{"formula": "TiMo2NbC4", "sg": "P-1", "case": "neutral C vacancy (next to 3 Mo, 2 Nb and 1 Ti), 32-atom cell, from the pure elements", "xc": "HSE06 hybrid DFT", "remark": "doubtful: it includes the strain energy of another functional's geometry", "ΔE_f [eV]": -0.68}
{"formula": "InGa2N2As", "sg": "Imm2, No. 44", "case": "(1 0 0)-oriented surface, 5.2 Å film", "xc": "r2SCAN meta-GGA", "surface energy per unit area [J/m2]": 0.91}
{"formula": "Sc5As4S", "sg": "I4/m, No. 87", "case": "Sb at the As position, 1 in 16", "xc": "HSE06 hybrid DFT", "density of states N(E) averaged over approximately E_F ± 0.4 eV [states/eV per atom]": 0.196}
{"formula": "double perovskite MgLa2PtO6", "case": "(0 1 0)-oriented surface, 11.3 Å film", "xc": "HSE06 hybrid DFT", "E_vac − E_CBM [eV]": 4.02}
{"formula": "Co3ZnGa2", "sg": "P4/mmm, No. 123", "case": "Al at the Co position (next to 8 Ga), 1 in 12", "xc": "DFT (PBEsol)", "cell parameter a [Å]": 2.886, "c [Å]": 8.435, "average nearest-neighbor distance at the 8-coordinate dopant site [Å]": 2.599, "relative change in volume per atom [%]": 2.863}
{"formula": "Ru4Ni3", "case": "film, in (100) orientation,, about 8 Å thick ({221} on the underlying cubic axes), with Rh for the outermost Ru", "xc": "r2SCAN meta-GGA", "density of states N(E) averaged over approximately E_F ± 0.2 eV [states/eV per atom]": 1.406}
{"formula": "Ta5Ru6Cu", "sg": "Immm, No. 71", "case": "(0 0 1)-oriented surface, 19.7 Å film", "xc": "r2SCAN meta-GGA", "surface energy per unit area [J/m2]": 2.57}
{"formula": "Cd3Zn2S3Te2", "sg": "Cm, No. 8", "xc": "DFT (PBEsol)", "remark": "doubtful", "directionally averaged hole effective mass (harmonic mean) [m_e]": 0.208}
{"formula": "V5Cr4Ni", "sg": "P4/mmm, No. 123", "case": "(1 1 0)-oriented surface, 4.1 Å film", "xc": "HSEsol", "density of states N(E) averaged over approximately E_F ± 0.2 eV [states/eV per atom]": 0.797}
{"formula": "Y4PdZn2Al", "sg": "R-3m", "xc": "HSEsol", "calculated bandgap energy [eV]": 0.00}
{"formula": "FeAlGe", "sg": "I4mm, No. 107", "case": "Sn at the Ge position, 1 in 9", "xc": "r2SCAN meta-GGA", "cell parameter a [Å]": 3.179, "c [Å]": 7.879, "average nearest-neighbor distance at the 10-coordinate dopant site [Å]": 2.667, "relative change in volume per atom [%]": 2.232}
{"formula": "Pd5In2Ge", "sg": "Pbam, No. 55", "case": "(1 0 0)-oriented surface, 14.0 Å film", "xc": "rev-vdW-DF2", "density of states N(E) averaged over approximately E_F ± 0.2 eV [states/eV per atom]": 0.388}